Computed values

rhombohedral Bi6O8Se (R-3) by PBEsol → formation energy -1.16 eV per atom
orthorhombic Sc3Hf2TaPt6 (Cmmm) by SevenNet-l3i5 (machine-learned potential) → formation energy -1.07 eV per atom
Cr6NiPt (Pm-3) by r2SCAN+rVV10 (remark: doubtful: a missing or small moment may come from starting with too little spin, or none) → formation energy 0.24 eV per atom
tetragonal Ca2Au4Zn3Ga (P-4m2) by LDA (remark: doubtful: it includes the strain energy of another functional's geometry) → formation energy -0.46 eV per atom
tetragonal FeNi9Zn2 (P4/mmm) by PET-OMat-S (machine-learned potential) → formation energy -0.11 eV per atom
trigonal NbPt3S8 (P-3m1) by r2SCAN+D3(BJ) → formation energy -0.68 eV per atom
Mg6FeS6O2 (I4/mmm) by r²SCAN → formation energy -1.50 eV per atom
NaCaLuF6 (P3) by HSE06 → formation energy -3.90 eV per atom